Calculated properties

Within PBEsol, a (100)-oriented surface of intermetallic Be3Ni (I4/mmm) (4.7 Å film) is found to have a specific surface energy of 2.56 J m⁻².

Within PBEsol, the (110) surface of rock-salt TiN (Fm-3m) (10.5 Å film) is found to have a specific surface energy of 3.16 J m⁻².

A (11-20)-oriented surface of InBP2 (R3m) (3.7 Å film) was studied in PBE, where its specific surface energy equals 0.09 J m⁻².

A (010)-oriented surface of PtNiGeSi (Pmc2_1) (18.0 Å film) was studied in LDA (remark: doubtful: it includes the strain energy of another functional's geometry), where its specific surface energy equals 2.10 J m⁻².

A (001)-oriented surface of intermetallic MgAg2 (Cmcm) (9.5 Å film) was studied in PBE (remark: doubtful: it includes the strain energy of another functional's geometry), where its specific surface energy equals 0.75 J m⁻².

The (100) surface of Ni2GeSi (Pmn21) (8.5 Å film) was studied in PBE, where its specific surface energy equals 1.60 J m⁻².

A (111)-oriented surface of SnF2 (tin fluoride) (Fm-3m) (6.7 Å film) was studied in SevenNet-l3i5 (machine-learned potential), where its specific surface energy equals -0.01 J m⁻².

The (110) surface of MoCoSi (F-43m) (7.8 Å film) was studied in PET-OMat-S (machine-learned potential), where its specific surface energy equals 1.88 J m⁻².

Within PET-MAD-S 1.6 (machine-learned potential), a (11-20)-oriented surface of ordered In0.4Al0.6As0.8Sb0.2 (R3m) (6.3 Å film) is found to have a specific surface energy of 0.68 J m⁻².

Within PBEsol, a (11-20)-oriented surface of TiNbCN (P3m1) (7.4 Å film) is found to have a specific surface energy of 2.66 J m⁻².

Within PBE+D3, a (11-20)-oriented surface of ordered Hg0.5Cd0.5Se0.5Te0.5 (R3m) (6.8 Å film) (remark: doubtful: it includes the strain energy of another functional's geometry) is found to have a specific surface energy of 0.39 J m⁻².

Within Stillinger-Weber (force field), a (110)-oriented surface of zinc blende ZnS (F-43m) (13.3 Å film) is found to have a specific surface energy of 1.19 J m⁻².

A (100)-oriented surface of ordered Ga0.2Al0.8P (I-4) (13.0 Å film) was studied in PBE (remark: doubtful: it includes the strain energy of another functional's geometry), where its specific surface energy equals 1.50 J m⁻².

Within MACE-MPA-0 (machine-learned potential), a (11-20)-oriented surface of hexagonal PdTe (6.3 Å film) is found to have a specific surface energy of 0.45 J m⁻².

Within PBEsol, the (100) surface of WVO4 (Cmmm) (13.2 Å film) (remark: not the ground state) is found to have a specific surface energy of 0.98 J m⁻².

Within r2SCAN, a (11-20)-oriented surface of YAuGe (yttrium gold germanide) (P6_3mc) (4.5 Å film) (remark: doubtful: it includes the strain energy of another functional's geometry) is found to have a specific surface energy of 1.29 J m⁻².